## polar orthorhombic ZrO2 (space group Pca2_1) with 6.25% of the cations replaced by Ge and 6.25% by Ti, stress-free, one quasi-random Zr28Ge2Ti2O64 cell, single domain, axis 1 the long one and 3 along the polarization as counted from fluorite
r2SCAN+rVV10 results
remark: not checked against measurements; the polar phase is strongly distorted
elastic constant C11: 263 GPa
elastic constant C22: 383 GPa
elastic constant C33: 376 GPa
elastic constant C23: 139 GPa
elastic constant C13: 81 GPa
elastic constant C12: 122 GPa

## polar orthorhombic Hf0.5Zr0.5O2 (space group Pca2_1) with 6.25% of the cations replaced by Ge and 6.25% by Ce, stress-free, one quasi-random Hf14Zr14Ge2Ce2O64 cell, single domain, axis 1 the long one and 3 along the polarization as counted from fluorite
DFT-r2SCAN results
remark: not checked against measurements
elastic constant C11: 272 GPa
elastic constant C22: 371 GPa
elastic constant C33: 378 GPa
elastic constant C23: 134 GPa
elastic constant C13: 91 GPa
elastic constant C12: 107 GPa

## Hf0.5Zr0.5O2:Ag (Pca2₁, 6.25% cation-site substitution, 4.69% of O sites vacant for charge balance), stress-free, one quasi-random Hf15Zr15Ag2O61 cell, single domain, axis 1 the long one and 3 along the polarization as counted from fluorite
DFT-HSE06 results
remark: not checked against measurements
elastic constant C11: 266 GPa
elastic constant C22: 370 GPa
elastic constant C33: 385 GPa
elastic constant C23: 130 GPa
elastic constant C13: 100 GPa
elastic constant C12: 129 GPa

## ZrO2 (polar orthorhombic, Pca2_1) with Mg on 3.12% of cation sites and O-site vacancies of which 1.56% of O sites are compensating and 3.12% uncompensated, stress-free, one quasi-random Zr31MgO61 cell, single domain, axis 1 the long one and 3 along the polarization as counted from fluorite
DFT (LDA) results
remark: not checked against measurements
elastic constant C11: 366 GPa
elastic constant C22: 375 GPa
elastic constant C33: 360 GPa
elastic constant C23: 131 GPa
elastic constant C13: 128 GPa
elastic constant C12: 154 GPa

## Hf0.25Zr0.75O2:Gd (Pca2₁, 6.25% cation-site substitution, 1.56% of O sites vacant for charge balance), stress-free, one quasi-random Zr23Hf7Gd2O63 cell, single domain, axis 1 the long one and 3 along the polarization as counted from fluorite
DFT-HSE06 results
remark: not checked against measurements
elastic constant C11: 337 GPa
elastic constant C22: 386 GPa
elastic constant C33: 384 GPa
elastic constant C23: 126 GPa
elastic constant C13: 102 GPa
elastic constant C12: 132 GPa

## polar orthorhombic (Pca21) ZrO2 with Na on 6.25% of the cation sites and compensating vacancies on 4.69% of the O sites, stress-free, one quasi-random Zr30Na2O61 cell, single domain, axis 1 the long one and 3 along the polarization as counted from fluorite
DFT-PBEsol results
remark: not checked against measurements
elastic constant C11: 316 GPa
elastic constant C22: 326 GPa
elastic constant C33: 336 GPa
elastic constant C23: 117 GPa
elastic constant C13: 104 GPa
elastic constant C12: 127 GPa

## ZrO2 (orthorhombic, Pca21, polar) with 1.56% of the anions replaced by N and 1.56% by H, stress-free, Zr32O62NH cell, single domain, axis 1 the long one and 3 along the polarization as counted from fluorite
DFT-r2SCAN results
remark: not checked against measurements
elastic constant C11: 359 GPa
elastic constant C22: 386 GPa
elastic constant C33: 384 GPa
elastic constant C23: 128 GPa
elastic constant C13: 106 GPa
elastic constant C12: 137 GPa

## Hf0.5Zr0.5O2:Eu (Pca2₁, 12.5% cation-site substitution, 3.12% of O sites vacant for charge balance), stress-free, one quasi-random Hf14Zr14Eu4O62 cell, single domain, axis 1 the long one and 3 along the polarization as counted from fluorite
DFT-HSE06 results
remark: not checked against measurements
elastic constant C11: 304 GPa
elastic constant C22: 376 GPa
elastic constant C33: 379 GPa
elastic constant C23: 129 GPa
elastic constant C13: 100 GPa
elastic constant C12: 130 GPa

## S-doped wurtzite Zn0.67Mg0.33O (8.33% anion substitution), stress-free, one quasi-random Zn32Mg16O44S4 cell, single domain
r2SCAN+rVV10 results
remark: not checked against measurements
elastic constant C11: 196 GPa
elastic constant C12: 114 GPa
elastic constant C13: 101 GPa
elastic constant C33: 193 GPa
elastic constant C44: 41 GPa

## polar orthorhombic (Pca21) HfO2 with N on 3.12% of the anion sites and compensating vacancies on 1.56% of the O sites, (001) film at -2% biaxial strain, Hf32O61N2 cell, single domain, axis 1 the long one and 3 along the polarization as counted from fluorite
r2SCAN+rVV10 results
remark: not checked against measurements
elastic constant C11: 477 GPa
elastic constant C22: 424 GPa
elastic constant C33: 450 GPa
elastic constant C23: 160 GPa
elastic constant C13: 148 GPa
elastic constant C12: 209 GPa

## polar orthorhombic Hf0.5Zr0.5O2 (No. 29) with 1.56% of the anions replaced by C and 1.56% of the O sites vacant to balance charge, stress-free, one quasi-random Hf16Zr16CO62 cell, single domain, axis 1 the long one and 3 along the polarization as counted from fluorite
DFT-PBEsol results
remark: not checked against measurements
elastic constant C11: 362 GPa
elastic constant C22: 397 GPa
elastic constant C33: 395 GPa
elastic constant C23: 136 GPa
elastic constant C13: 118 GPa
elastic constant C12: 146 GPa

## polar Pca2₁ Hf0.5Zr0.5O2 with cation-site Y and anion-site Cl fractions of 6.25% and 3.12% respectively, stress-free, one quasi-random Hf15Zr15Y2O62Cl2 cell, single domain, axis 1 the long one and 3 along the polarization as counted from fluorite
DFT-PBEsol results
remark: not checked against measurements
elastic constant C11: 353 GPa
elastic constant C22: 350 GPa
elastic constant C33: 343 GPa
elastic constant C23: 117 GPa
elastic constant C13: 103 GPa
elastic constant C12: 138 GPa

## ZrO2:Nd (Pca2₁, 6.25% cation-site substitution, 1.56% of O sites vacant for charge balance), (111) film at -2% biaxial strain, one quasi-random Zr30Nd2O63 cell, single domain, axis 1 the long one and 3 along the polarization as counted from fluorite
DFT (LDA) results
remark: not checked against measurements
elastic constant C11: 303 GPa
elastic constant C22: 420 GPa
elastic constant C33: 399 GPa
elastic constant C23: 156 GPa
elastic constant C13: 121 GPa
elastic constant C12: 179 GPa

## polar Pca2₁ ZrO2 with cation-site Sc and anion-site H fractions of 6.25% and 3.12% respectively, stress-free, one quasi-random Zr30Sc2O62H2 cell, single domain, axis 1 the long one and 3 along the polarization as counted from fluorite
DFT-PBEsol results
remark: not checked against measurements
elastic constant C11: 357 GPa
elastic constant C22: 364 GPa
elastic constant C33: 361 GPa
elastic constant C23: 124 GPa
elastic constant C13: 110 GPa
elastic constant C12: 141 GPa

## 12.5 cat% Al-doped polar orthorhombic ZrO2 (Pca21) with charge-compensating vacancies on 3.12% of the oxygen sites and dopants sequentially filling neighboring cation layers perpendicular to the c axis, stress-free, Zr28Al4O62 cell, single domain, axis 1 the long one and 3 along the polarization as counted from fluorite
DFT-r2SCAN results
remark: not checked against measurements; the polar phase is strongly distorted
elastic constant C11: 257 GPa
elastic constant C22: 364 GPa
elastic constant C33: 369 GPa
elastic constant C23: 124 GPa
elastic constant C13: 74 GPa
elastic constant C12: 106 GPa

## polar orthorhombic (Pca21) Hf0.5Zr0.5O2 with La on 3.12% of the cation sites and P on 3.12% of the cation sites, stress-free, one quasi-random Hf15Zr15LaPO64 cell, single domain, axis 1 the long one and 3 along the polarization as counted from fluorite
DFT-HSE06 results
remark: not checked against measurements
elastic constant C11: 306 GPa
elastic constant C22: 363 GPa
elastic constant C33: 363 GPa
elastic constant C23: 132 GPa
elastic constant C13: 99 GPa
elastic constant C12: 118 GPa

## polar orthorhombic ZrO2 (space group Pca2_1) with 6.25% of the cations replaced by Sr and 12.5% by Nb, stress-free, one quasi-random Zr26Nb4Sr2O64 cell, single domain, axis 1 the long one and 3 along the polarization as counted from fluorite
DFT-r2SCAN results
remark: not checked against measurements
elastic constant C11: 264 GPa
elastic constant C22: 345 GPa
elastic constant C33: 363 GPa
elastic constant C23: 120 GPa
elastic constant C13: 81 GPa
elastic constant C12: 99 GPa

## Hf0.75Zr0.25O2:Ga (Pca2₁, 12.5% cation-site substitution, 3.12% of O sites vacant for charge balance), stress-free, one quasi-random Hf21Zr7Ga4O62 cell, single domain, axis 1 the long one and 3 along the polarization as counted from fluorite
DFT-HSE06 results
remark: not checked against measurements; the polar phase is strongly distorted
elastic constant C11: 288 GPa
elastic constant C22: 371 GPa
elastic constant C33: 371 GPa
elastic constant C23: 124 GPa
elastic constant C13: 78 GPa
elastic constant C12: 110 GPa

## HfO2:Na (Pca2₁, 6.25% cation-site substitution, 4.69% of O sites vacant for charge balance), stress-free, one quasi-random Hf30Na2O61 cell, single domain, axis 1 the long one and 3 along the polarization as counted from fluorite
r2SCAN+rVV10 results
remark: not checked against measurements
elastic constant C11: 297 GPa
elastic constant C22: 391 GPa
elastic constant C33: 402 GPa
elastic constant C23: 137 GPa
elastic constant C13: 101 GPa
elastic constant C12: 139 GPa